Calculated properties

monoclinic Nb3VB4 [Pm] | DFT-PBE | mean density of states in a window of roughly ±0.2 eV centred on EF 0.251 states/eV per atom
MnFeCo [I4mm] | LAK | mean density of states in a window of roughly ±0.2 eV centred on EF 0.499 states/eV per atom | average band velocity magnitude at EF 3.999 10⁵ m/s | spin polarisation near the Fermi level -24.22 % | maximum local spin moment 3.171 μB
orthorhombic Ag2Cd [Immm], (001) in-plane biaxial strain of +2.4%, no out-of-plane cell relaxation | DFT-PBE | mean density of states in a window of roughly ±0.2 eV centred on EF 0.303 states/eV per atom | direction-averaged in-plane stress σip (positive for tension) 3.569 GPa
SiSbBr [P3m1], on the lattice of SiSbI | rev-vdW-DF2 (remark: doubtful) | mean density of states in a window of roughly ±0.2 eV centred on EF 0.277 states/eV per atom
orthorhombic TaTiSiGe [Pmm2] | DFT-PBE | mean density of states in a window of roughly ±0.2 eV centred on EF 0.556 states/eV per atom | average band velocity magnitude at EF 4.963 10⁵ m/s
orthorhombic TaGeSi [Fdd2] | optB88-vdW | mean density of states in a window of roughly ±0.2 eV centred on EF 0.295 states/eV per atom
rhombohedral RhRu4 [R-3m] | DFT-PBEsol (remark: doubtful) | mean density of states in a window of roughly ±0.2 eV centred on EF 1.072 states/eV per atom
tetragonal NiCuAl2 [P4/mmm] | DFT-PBEsol | mean density of states in a window of roughly ±0.2 eV centred on EF 0.223 states/eV per atom | average band velocity magnitude at EF 9.846 10⁵ m/s | arithmetic mean of the Voigt and Reuss shear moduli 67.84 GPa | Young's modulus (Voigt–Reuss–Hill average) 177.5 GPa | C11 280.9 GPa | C12 46.17 GPa